DFT results

Within r2SCAN+rVV10, cubic Rh(100)/tetragonal WO₃(001) is found to have a shortest distance across of 2.04 Å and an interface dipole of -1.25 eV.